Calculated properties

*RhCl(CO)2 → *Rh(CO)2 + *Cl on Rh(111) predosed with aluminum to 11.9 atoms nm⁻², surface cell area 1.01 nm² | harmonic transition-state theory on RPBE//rev-vdW-DF2 (remark: a bond is so stretched that an adsorbate may be little more than its pieces; an adsorbed state may be short-lived; it may split as it lands; the search may have missed a lower arrangement of the layer; may be too fast, as any rise to the separated fragments isn't counted) | log10 of the forward rate constant in s⁻¹ (200 °C): 12.5 | log10 of the forward rate constant in s⁻¹ (300 °C): 12.5 | log10 of the forward rate constant in s⁻¹ (400 °C): 12.5
zinc-blende InAs in F-43m, Pb on In's site, charge +1, no free-carrier scattering, 1e20 defects/cm³ | HSE06 (partly with r²SCAN force constants) + T-matrix and Boltzmann transport (remark: the same calculation in r2SCAN missed its lab check on dopants that give free carriers; the defect's scattering is probably a little low) | lattice thermal conductivity at 300 K (with only the defect's force-constant change): 25.6 W/(m K)
3R-MoS2 in R3m, point defect Pb_Mo | r²SCAN+rVV10 with HSE06 band edges (remark: such peaks were too low in GaN) | emission peak if radiative (hole capture at charge -2): 0.86 eV
PtS2 under PtSSe (S-Pt-Se from the bottom), AbC BaC-stacked bilayer, stacking order: bottom → top, anions: uppercase, in-plane lattices: strained to match | r²SCAN+rVV10 (remark: not checked against measurements) | valence band maximum relative to the vacuum above (at 0.25 of the way from Γ to K): -5.389 eV | share of the valence band maximum on layer 1 from the bottom: 39 % | share of the valence band maximum on layer 2 from the bottom: 61 % | conduction band minimum relative to the vacuum above (at 0.50 of the way from Γ to M): -4.267 eV | share of the conduction band minimum on layer 1 from the bottom: 49 % | share of the conduction band minimum on layer 2 from the bottom: 51 %
amorphous gallium zinc oxide with an atomic Ga:Zn ratio of 2:1, O atom (neighbours Ga at 1.85 Å (which has 4 O), Ga at 1.86 Å (4 O), Ga at 1.98 Å (4 O)), defect-free quenched configuration #7, spectral broadening 1 eV, measured ZnO peak used as the energy calibration standard | r²SCAN with half a core hole (remark: such values missed their lab check; a learned potential made the glass) | onset of the O K-edge absorption (where the cross-section reaches 0.25 Mb): 532.90 eV | centroid of the O K-edge absorption (over 528 to 548 eV): 539.22 eV | peak energy of the O K-edge absorption (1st of 2 peaks): 536.2 eV | peak energy of the O K-edge absorption (2nd of 2 peaks): 538.8 eV
a-InGaZnO4 (6.9 OH/nm²), band of the wag of CH2 bonded to C and Zn (mixed with the rock of CH3 bonded to C; one mode per cell) at the reacting site before the step O-H* + O-ZnEt* → (O)2Zn* + C2H6 (earlier: ZnEt2 binds at O-H and loses Et as C2H6), cell area 1.2 nm² | r²SCAN+rVV10 (remark: not checked against measurements; one small patch, and a learned potential made the glass) | infrared intensity (per cell, field normal to the surface): 12 km/mol
HfZrO4 in Pc, W on Hf's site next to Y on Hf's site, polar orthorhombic phase, Hf and Zr in alternate (001) planes, charge 0, spin 1/2, about C1 symmetry | HSE06 | net spin on all the Hf atoms: 0.00 electrons | net spin on all the O atoms: 0.22 electrons | net spin on all the W atoms: 0.75 electrons | net spin on all the Y atoms: 0.00 electrons | net spin on all the Zr atoms: 0.03 electrons
h-BN in P6_3/mmc, Be_B–Va_B center, at the measured lattice, charge -1, spin 1/2, about C1 symmetry, nucleus: N with 2 B at 1.39 to 1.41 Å, with the most spin | r²SCAN on HSE06 geometries (remark: in a test radical the isotropic part was over 25% off the all-electron value) | isotropic ¹⁴N hyperfine coupling a: 86.4 MHz | axial ¹⁴N hyperfine coupling b (A∥ = a + 2b): 40.3 MHz
aqueous cleavage of the Si-H bond of Si(OH)3-H by F⁻ with NH4⁺, explicit solvation by 3 extra waters, 1 molar etchant in preassociated form, associative channel | DLPNO-CCSD(T)/CBS//B3LYP-D4 plus ωB97M-V/SMD solvation (remark: this method missed its lab check) | Gibbs energy of the reactant complex relative to the separated reactants (25 °C): 17.0 kJ/mol | Gibbs energy of the first transition state relative to the separated reactants (Si-F forms, 25 °C): 38.0 kJ/mol | Gibbs energy of the intermediate relative to the separated reactants (adduct, 25 °C): 28.7 kJ/mol | Gibbs energy of the second transition state relative to the separated reactants (Si-H breaks and H transfer, 25 °C): 80.1 kJ/mol | Gibbs energy of the product complex relative to the separated reactants (25 °C): -68.1 kJ/mol
amorphous gallium zinc oxide with an atomic Ga:Zn ratio of 1:5, O atom (neighbours Zn at 1.96 Å (which has 4 O), Zn at 1.99 Å (3 O), Zn at 2.06 Å (4 O), Zn at 2.10 Å (5 O); 2.49 Å from the defect) at an O vacancy (charge 0; the missing O was bonded to 1 Ga and 2 Zn; nearest metals Zn at 1.6 Å, Zn at 1.6 Å, Ga at 1.6 Å, Zn at 3.2 Å and Zn at 3.4 Å) | HSE06 on r²SCAN geometries (remark: such values missed their lab check; a learned potential made the glass) | quadrupole coupling C_Q of ¹⁷O: 3.88 MHz | field-gradient asymmetry η: 0.60
Ge(111) with a monolayer of H (one on each outermost Ge atom), etch step (*Ge)3Ge(OCH3) + H2O(g) → (*Ge)2Ge(OCH3)(OH) + *GeH (H2O breaking the Ge-Ge back bond), 1.25 nm² surface cell | r²SCAN+rVV10 (remark: its k-points omit Γ, so the gap may be too wide) | calculated gap of the thin slab with its surface states (before the step): 1.49 eV | calculated gap of the thin slab with its surface states (at the transition state): 1.45 eV | calculated gap of the thin slab with its surface states (with the products adsorbed): 1.47 eV
InGaZnO4:P (R3m, 11.1% substitution on the Zn site, [P] = 1.4×10²¹ cm⁻³), periodically doped crystal, Ga and Zn segregated by layer, neutral dopants in a Cs configuration, cell held at the pristine r2SCAN size and shape, no spin-orbit interaction | LAK on r²SCAN geometries (remark: the same calculation in HSE06 missed its lab check; the host is distorted throughout the cell; another form is close in energy, and other methods may prefer it) | rise of the absorption edge (undoped host with as many electrons in rigid bands): 1.323 eV | optical effective mass (undoped host with as many electrons in rigid bands): 0.466 m_e | unscreened plasma energy (undoped host with as many electrons in rigid bands): 2.01 eV
fluorinated anatase TiO2(101), with 5.2 terminal F and 5.2 bridging F per nm², surface Ti atom (bonded to 2 F and 3 O, and to 2 O of the adsorbate; 1.0 Å below the adsorbate-free surface's top heavy atom) beside intact adsorbed acetylacetone (enol), coverage 0.86 per nm² | r²SCAN on r²SCAN+rVV10 geometries (remark: a bond of the surface opens) | Bader charge of Ti (ground state): 2.39 e
ferroelectric orthorhombic HfO2, La_Hf–H_i center, charge +1, spin 1/2, about C1 symmetry, nucleus: O with 1 O at 2.07 Å and 4 Hf at 2.21 to 2.29 Å, 2.07 Å from the atom with the most spin | HSE06 (remark: a lower, rearranged state exists; the electron may be partly the host's own) | net p spin on the atom (in its PAW sphere): 0.343 electrons
amorphous SiO2 with 2.1 OSiMe3 and 2.1 OH per nm², Cl atom (in BCl2; bonded to B; one of 2 alike) of reacted BCl3 (split into CH3BCl2 (with CH3 from the slab, with no bond to the surface) and Cl (on Si)), coverage 0.69 per nm² | HSE06 ΔSCF on r²SCAN+rVV10 geometries (remark: its lab check passed, but had no case like this; one small patch, and a learned potential made the glass; the surface is metastable, as it has a lower form; other products may be lower) | core-level Cl 2p3/2 binding energy (from the vacuum level of the adsorbate-free surface, calibrated to one measured line): 205.08 eV
amorphous In-Ga-Zn-O (In:Ga:Zn = 1:1:2), O atom (bonded to 3 In and 1 Zn; 3.99 Å from the defect) at an O vacancy holding two H (charge +2; as one H on metal and a hydroxyl; the missing O was bonded to 1 In, 1 Ga and 2 Zn; nearest metals Zn at 2.0 Å, Zn at 2.0 Å, In at 2.2 Å, Ga at 2.4 Å and Zn at 3.4 Å) | LAK on r²SCAN geometries (remark: such values missed their lab check; a learned potential made the glass) | quadrupole coupling C_Q of ¹⁷O: -2.50 MHz
a single W adatom on Al(111) under 1.5% of biaxial tension | PBEsol (remark: the same calculation in r2SCAN+rVV10 missed its lab check on metal adatoms) | adsorption energy from the free atom (negative if bound): -5.012 eV
Co-Al compound CoAl in Pm-3m, compressed along the [110] axis, cell otherwise free to relax | r2SCAN (remark: run without spin, though a magnetic state lies lower at the highest stress) | strain energy (at 0.8% compressive strain): 0.8 meV/atom | strain energy (at 2% compressive strain): 5.2 meV/atom | strain energy (at 4% compressive strain): 20.8 meV/atom | strain energy (at 6% compressive strain): 46.7 meV/atom | strain energy (at 8% compressive strain): 82.4 meV/atom | strain energy (at 10% compressive strain): 126.5 meV/atom
the reaction Ir(cod)(Cp)* + H* → Ir(cod)* + CpH* on Ir(100), cod: 1,5-cyclooctadiene | harmonic transition-state theory on rev-vdW-DF2 (remark: this method missed its lab check on barriers; the path may rise further; only an estimate, as no saddle converged) | log10 of the forward rate constant in s⁻¹ (200 °C, per site at unit coverages): 8.1 | log10 of the forward rate constant in s⁻¹ (300 °C, per site at unit coverages): 8.8 | log10 of the forward rate constant in s⁻¹ (400 °C, per site at unit coverages): 9.3 | log10 of the backward rate constant in s⁻¹ (300 °C, per site at unit coverages): -17.5
clean Si(100) (p(2×2), buckled dimers), one impact of a neutral 50 eV Ar atom, incident at 30° from the normal, on a line that passes 0.69 Å from Si at the top and 1.27 Å from Si 1.4 Å below the top, slab at 0 K | RPBE on r²SCAN geometries (remark: not checked against measurements; not converged with the k-mesh; one trajectory, not a mean) | lasting energy change (of the relaxed slab and whatever left it, at rest, over the untouched slab and the free projectile): 7.89 eV
orthorhombic (Pca2_1) Hf0.5Zr0.5O2(001) ferroelectric capacitor with Ta-terminated TaN(111) electrodes at zero bias, 8 cation planes thick, ordered alloy, rock-salt TaN strained to fit the film, abrupt single-domain model, polarization counted from cubic fluorite, with 1/2 O removed and 1/2 N added for each outermost cation at its top interface, at the top electrode | spin-polarized r²SCAN+rVV10 on geometries relaxed without spin (remark: the same calculation in r2SCAN+rVV10 missed its lab check; an electrode reconstructed; a band edge is near the Fermi level in r2SCAN+rVV10, so carriers may spill into the film; electrons in the film probably pin an interface's barrier; includes any change in the interface's bonding) | change in the electron barrier on polarization switching (pointing away from the electrode minus toward it): 1.17 eV
wurtzite AlN in P63mc, B on Al's site next to C on N's site, charge +2, spin 1/2, about Cs symmetry, nucleus: Al with 4 N at 1.86 to 2.02 Å, 3.13 Å from the atom with the most spin, mean of 2 alike | r²SCAN on HSE06 geometries | quadrupole coupling eQVzz/h of ²⁷Al: 7.28 MHz | net spin on the atom (in its Voronoi cell): 0.016 electrons
aqueous-phase reaction of OH⁻ and N(CH3)4⁺ with the silicon cluster model Si(SiH3)2F-SiH3 that breaks the Si–Si bond, explicit solvation by 3 extra waters, 1 molar etchant in preassociated form, associative channel | LC-ωPBE-D3(BJ)/SMD//B3LYP-D4 (remark: this method missed its lab check) | Gibbs energy barrier at 25 °C (largest rise from the reactants or any minimum reached first): 40.8 kJ/mol | log10 of the Eyring rate per bond in s⁻¹ (25 °C, 1 mol/L of preassociated etchant): 5.6
reaction Mo(CH2CHCH2)Cp(CO)2* → Mo(cyclo[CCHCHCHCH])(CH2CHCH2)(CO)2* + H* on Mo(321) precovered with 10.8 H per nm², surface cell area 1.67 nm² | harmonic transition-state theory on optB88-vdW//rev-vdW-DF2 (remark: the same calculation in rev-vdW-DF2 missed its lab check on clean surfaces' barriers; the barrier may be too high, as the path starts above the reactants' lowest state; the barrier may be too low, as DFT didn't follow the whole path; may be too fast, as any rise to the separated fragments isn't counted) | log10 of the reaction probability per collision from the gas (300 °C, if the layer doesn't block it): 0.0